Computed values

Formula  Case  Functional  Remark  Result
hexagonal 2H-WSe$_{2}$ (P63/mmc) with Se sites 2.08% occupied by P (6.7×10²⁰ dopants/cm³)  layered bulk, neutral dopants in a periodic supercell, undoped r2SCAN+rVV10 lattice parameters, without SOC  HSE06 on r2SCAN+rVV10 geometries  not checked against measurements  energy of the electron valley a fraction 0.25 from K toward H, referenced to the CBM, undoped host 0.256 eV; Δ(E$_{valley}$ − E$_{CBM}$) on doping for the conduction valley at fraction 0.25 from K toward H -0.031 eV; E$_{v}$ − E$_{v}$,K (undoped host) 0.190 eV; change on doping in the depth of the valence valley at K below the valence band edge 0.100 eV
hexagonal 2H-WS$_{2}$ (P63/mmc) with S sites 2.08% occupied by Cl (7.7×10²⁰ dopants/cm³)  bulk layered material, dopants in the neutral charge state, periodically repeated, pristine-host r2SCAN+rVV10 cell, 3m point symmetry at the dopant site, without SOC  TASK on r2SCAN+rVV10 geometries  not checked against measurements; another form is close in energy, and other methods may prefer it; its carriers are neither clearly free nor bound  energy of the electron valley a fraction 0.25 from K toward H, referenced to the CBM, undoped host 0.022 eV
2H-WS2 (P63/mmc) with Si on 2.08% of the S sites (7.7×10²⁰ cm⁻³)  bulk layered crystal, periodic array of neutral dopants, at the undoped r2SCAN+rVV10 lattice, no spin-orbit coupling  r2SCAN on r2SCAN+rVV10 geometries  not checked against measurements  energy of the electron valley a fraction 0.25 from K toward H, referenced to the CBM, undoped host 0.168 eV; Δ(E$_{valley}$ − E$_{CBM}$) on doping for the conduction valley at fraction 0.25 from K toward H 0.022 eV
hexagonal 2H-MoSe$_{2}$ (P63/mmc) with Se sites 1.56% occupied by Cl (5.0×10²⁰ dopants/cm³)  bulk layered material, dopants in the neutral charge state, periodically repeated, pristine-host r2SCAN+rVV10 cell, 3m point symmetry at the dopant site, without SOC  r2SCAN on r2SCAN+rVV10 geometries  not checked against measurements; another form is close in energy, and other methods may prefer it  energy of the electron valley a fraction 0.25 from K toward H, referenced to the CBM, undoped host 0.179 eV; Δ(E$_{valley}$ − E$_{CBM}$) on doping for the conduction valley at fraction 0.25 from K toward H 0.065 eV; E$_{v}$ − E$_{v}$,K (undoped host) 0.323 eV; change on doping in the depth of the valence valley at K below the valence band edge -0.007 eV
hexagonal 2H-WS$_{2}$ (P63/mmc) with S sites 1.56% occupied by Cl (5.7×10²⁰ dopants/cm³)  bulk layered, fixed cell of the undoped crystal (r2SCAN+rVV10), periodic neutral dopants, mirror-only m site, SOC excluded  LAK on r2SCAN+rVV10 geometries  not checked against measurements; another form is close in energy, and other methods may prefer it  energy of the electron valley a fraction 0.25 from K toward H, referenced to the CBM, undoped host 0.163 eV; Δ(E$_{valley}$ − E$_{CBM}$) on doping for the conduction valley at fraction 0.25 from K toward H 0.035 eV